Computed values

According to ωB97M-V/SMD//B3LYP-D4, the aqueous cleavage of the Si-N bond of Si(NHSiH3)3-NH2 (a cluster model of silicon nitride) by water (helped by H3PO4) (3 further explicit waters, etchant at 1 mol/L, associative path) (remark: this method missed its lab check) has an electronic energy change from the isolated reactants to the product complex of -136.0 kJ/mol. At the ωB97M-V/SMD//B3LYP-D4 level, Si–N bond cleavage by aqueous NH2O⁻ in the silicon nitride cluster model Si(OH)3-NHSiH3 (3 additional explicit water molecules, 1 M etchant, associative mechanism) (remark: this method missed its lab check) shows an electronic energy change from the isolated reactants to the product complex of -100.9 kJ/mol. According to ωB97M-V/SMD//B3LYP-D4, the aqueous cleavage of the Si-O bond of SiF-O at a corner of the cube Si8O12, whose other corners bear H (a cluster model of SiO2) by water (3 further explicit waters, in pure water, associative path) (remark: this method missed its lab check) has an electronic energy change from the isolated reactants to the product complex of -29.8 kJ/mol. According to ωB97M-V/SMD//B3LYP-D4, the cleavage by aqueous H3PO4 of the Zr–N bond in a Zr(OH)3-NH2 cluster modeling the oxidized surface of zirconium nitride (3 added explicit waters, c(etchant) = 1 mol/L, via initial addition of the new group to the metal) (remark: this method missed its lab check; includes the metal's uptake of water; the metal may hold too few waters) has an electronic energy change from the isolated reactants to the product complex of -234.0 kJ/mol.